Formula; Space group; Method; Average Bader charge of Pu [e]; Average Bader charge of Br [e]; Average Bader charge of F [e]
PuBrF; P4/nmm; r2SCAN+U; 1.61; -0.77; -0.84